Simulation summary

rhombohedral Ag6TeO12 (space group #148) by r²SCAN -> net spin moment 0.0 μB per atom